Calculations on Mg32Te31 (Pm-3m) (spin polarization neglected) with r2SCAN+rVV10 yield a volume of 26.3 Å³ per atom. With r2SCAN+rVV10, we obtain for arsenopyrite-type FeSSb a net magnetic moment of 0.00 μB per atom. Calculations on Ba2Pb4(OH)2S5 (R-3m) with vdW-DF3-opt2 yield an exfoliation energy of 18.0 meV/Å², a depth of a free layer's highest filled level below the vacuum's of 2.32 eV, a net moment of a free layer of 0 μB per nm², a calculated excess of a free layer's least direct gap over its band gap of 0.00 eV and a calculated excess of a free layer's band gap over the crystal's of -0.13 eV. With r2SCAN+rVV10, we obtain for Ba4CaOSiTe2 (I4/mcm) a formation energy of -1.64 eV per atom. Calculations on Ni48Rh15Y (P-6m2) with r2SCAN meta-GGA yield a bulk modulus of 215 GPa. Calculations on Mg3W4Se4S4Cl6 (P3) with r2SCAN+rVV10 yield a net magnetic moment of 0.00 μB per atom. Calculations on CNZr2 (I41/amd) with r2SCAN meta-GGA yield a density of 6.89 g/cm³, an energy above competing phases of -11 meV/atom, a cohesive energy of 7.48 eV/atom and a states at Fermi level of 0.22 per eV per atom. Calculations on the (112) surface of Ir2GaGe2 (P-4c2) with r2SCAN meta-GGA yield a surface energy of 0.93 J/m². With r2SCAN meta-GGA, we obtain for the (112) surface of Ti2Ir2SnTe (P-4m2) (remark: on (112), C next to Ti, H to Ir and Ti) a barrier to splitting gaseous CH4 in r2SCAN of 0.29 eV, a barrier to splitting adsorbed CH4 in r2SCAN of 0.59 eV and a transition-state energy for splitting CH4 in r2SCAN of 0.29 eV. With r2SCAN meta-GGA, we obtain for Bi3N8Sc9 (P-3m1) a calculated band gap of 0.00 eV. With r2SCAN meta-GGA, we obtain for Hf6N (R-3) a shear modulus of 68 GPa and a Young's modulus of 175 GPa. Calculations on HfN2Zr3 (P-3m1) with r2SCAN meta-GGA (remark: the magnetic order is undecided) yield a largest atomic moment of 0.06 μB, a magnetisation of 0.09 T and a size of the spin polarisation at Fermi level of 20 %. With HSE06 hybrid DFT, we obtain for Be3O8P2 (C2/c) a calculated band gap of 8.60 eV. Calculations on Fe2GaB2 (Cmmm) with r2SCAN meta-GGA yield a shear modulus of 110 GPa and a Young's modulus of 284 GPa. Calculations on Gd2MnN3 (Immm) with r2SCAN meta-GGA yield a volume of 13.3 Å³ per atom. With r2SCAN meta-GGA, we obtain for SrMg2N2 (C2/m) a calculated band gap of 2.34 eV. With r2SCAN meta-GGA, we obtain for La4O13Si4 (P-1) a shear modulus of 43 GPa and a Young's modulus of 111 GPa. Calculations on Co3Mn4O14 (P42/mnm) with r2SCAN+U+rVV10 yield a density of 5.53 g/cm³, an energy above competing phases of 77 meV/atom and a states at Fermi level of 0.02 per eV per atom. With r2SCAN meta-GGA, we obtain for Al6CaO16Sc4 (C2/m) a bulk modulus of 156 GPa. Calculations on Li_Zn in Cs2S4Zn3 (Ibam) with derived from HSE06, and from the study of a defect (r2SCAN, against HSE06's band edges, with one trapped carrier's self-interaction removed) yield a distance of the dopant's acceptor level from the nearer band edge of 0.83 eV. Calculations on MgPa2O6 (P-31m) with HSE06 hybrid DFT yield a calculated least direct gap of 5.11 eV, a calculated band gap with spin-orbit coupling of 4.65 eV, a density of 7.52 g/cm³ and an energy above competing phases of 243 meV/atom. With DFT-LDA, we obtain for Cu3O4V (I-42m) (compare: mixture) a volume in LDA of 10.81 Å³ per atom and a formation energy in LDA of -1.404 eV per atom. With r2SCAN meta-GGA, we obtain for Mg45ScY12 (R3m) a shear modulus of 23 GPa and a Young's modulus of 59 GPa. With r2SCAN meta-GGA, we obtain for KNb4Se4Ta14 (P4/mmm) a mean surface energy of the equilibrium shape of 0.68 J/m², a share of the equilibrium shape on its main form of face of 74 %, a flatness of the equilibrium shape of 5.34, an elongation of the equilibrium shape of 1, a sphericity of the equilibrium shape of 0.59 and a formation energy of a 5 nm particle of -0.203 eV per atom.